Calculated properties

1. MgZrRh in P4/nmm, tetragonal, Ag-on-Mg substitution, 1 in 18: r2SCAN+SOC density of electronic states g(E) within roughly 0.4 eV on either side of the Fermi level 0.594 states/eV per atom